First-principles data

| Compound | Case | Method | Remark | Energy change ΔE on adding charges to the faces of the bare film by uptake of NH3 and loss of H2O (per pair, negative when favoured) [eV] |
|---|---|---|---|---|
| free-standing (011) slab of polar orthorhombic (Pca21) Hf0.5Zr0.5O2 with 8 cation layers | polar axis c, Hf and Zr in alternate planes, with 1 × (O replaced by N on the positive face and H⁺ added on the negative face) per 37 Å² cell | r2SCAN on r2SCAN+rVV10 geometries | not checked against measurements; the bare film is only metastable | 0.511 |